formula	symmetry	system	theory	shortest Ca···Ca pair distance d_min [angstrom]
Ba5CaSi12	C2/m	far pair	r²SCAN	6.552